Calculated properties

## HfSiTe (#129)
PBEsol with the coupling to phonons results
Sommerfeld coefficient: 1.61 mJ/(mol K²)

## Ruddlesden-Popper O4Sr2Ti
G₀W₀@r2SCAN results
smallest direct quasiparticle gap from G0W0 on top of r2SCAN: 4.26 eV
smallest vertical gap minus band gap by single-shot GW on r2SCAN orbitals: 0.29 eV

## S2Zr3 (#155)
r²SCAN results
calculated Eg: 0.0 eV

## InZr (#123)
phonons alone in r2SCAN, at 300 K results
r2SCAN electron mean free path at 300 K: 8.8 nm